Calculated properties

Formula & Symmetry & Method & Average distance from V to its 5 nearest neighbors [Å] & Average distance from Nb to its 5 nearest neighbors [Å] \\
\hline
Nb3 O10 V1 & Pm & HSE06+D3 & 1.842 & 1.952 \\